First-principles data

ZrRhBi in F-43m
functional: LDA (VWN)
remark: doubtful
mean electron effective mass: 0.70 m_e

Er2BiO2 in I4/mmm, on the lattice of La2BiO2
functional: HSE
computed band gap: 0.00 eV

TiP in R3m, rhombohedral
functional: LDA
remark: doubtful
Drude plasma energy (along c): 1.524 eV
resistivity times mean free path, ρλ (along c): 59.19 10⁻¹⁶ Ω m²

Sc5CuS8 in F-43m, cubic
functional: r²SCAN
mean electron effective mass: 0.63 m_e

Zr2Al in I4/mcm, tetragonal
functional: HSE
density of states within about 0.2 eV of the Fermi level: 0.823 states/eV per atom

MgCdZn3Se5 in R3m
functional: GGA-PBEsol
formation energy: -0.74 eV/atom

CsCu2BiCl6 in R-3, -3% uniaxial strain along [0001], other dimensions held
functional: GGA-PBEsol
remark: without LO-TO splitting
highest zone-center phonon frequency: 283 cm-1

MgHg2WN4 in I-42m
functional: r²SCAN
lowest optical phonon at the zone centre (negative if imaginary): 38.81 cm⁻¹

CoPdSi2 in Pmc21, orthorhombic
functional: HSE
density of states within about 0.2 eV of the Fermi level: 0.141 states/eV per atom

Y2C electride in R-3m, rhombohedral, shear strain of +1.5% between the [11-20] and [1-100] directions
functional: HISS
remark: without LO-TO splitting
highest zone-center phonon frequency: 416 cm-1

NaMg2AlS4 in I-42m, tetragonal
functional: r²SCAN
mean electron effective mass: 0.29 m_e

RuCu4Al3 in P3m1, trigonal
functional: AM05
density of states within about 0.2 eV of the Fermi level: 0.461 states/eV per atom